Computed values

Calculations on a defect pair of P replacing N and F replacing N in wurtzite gallium nitride (charge +1, spin 1/2, about C1 symmetry, nucleus: N with 4 Ga at 1.92 to 1.96 Å, 3.43 Å from the atom with the most spin, mean of 2 alike) with HSE06 (remark: this charge is never the stable one) yield a smallest-magnitude principal value of the ¹⁴N hyperfine tensor of 16.2 MHz, an intermediate-magnitude principal value of the ¹⁴N hyperfine tensor of 16.3 MHz, an A(¹⁴N) principal value (largest in magnitude) of 24.7 MHz and a part of the ¹⁴N hyperfine constant a_iso due to core-electron spin polarization of -2.51 MHz.
Calculations on Mn on Al's site in wurtzite AlN [P63mc] (charge +2, spin 1, about C3v symmetry, nucleus: N with 1 Mn at 1.80 Å and 3 Al at 1.98 to 2.00 Å, 1.8 Å from the atom with the most spin, mean of 3 alike) with HSE06 yield a smallest-magnitude principal value of the ¹⁴N hyperfine tensor of -0.08 MHz, an intermediate-magnitude principal value of the ¹⁴N hyperfine tensor of -1.04 MHz, an A(¹⁴N) principal value (largest in magnitude) of -8.79 MHz and a part of the ¹⁴N hyperfine constant a_iso due to core-electron spin polarization of 1.94 MHz.
With HSE06, we obtain for a defect pair of Mg replacing B and Mg replacing B in boron nitride [F-43m, cubic] (charge -1, spin 1/2, about C2v symmetry, nucleus: N with 2 B at 1.46 Å and 2 Mg at 1.86 Å, with the most spin) a smallest-magnitude principal value of the ¹⁴N hyperfine tensor of -11.1 MHz, an intermediate-magnitude principal value of the ¹⁴N hyperfine tensor of -11.5 MHz, an A(¹⁴N) principal value (largest in magnitude) of 80.4 MHz and a part of the ¹⁴N hyperfine constant a_iso due to core-electron spin polarization of -30.2 MHz.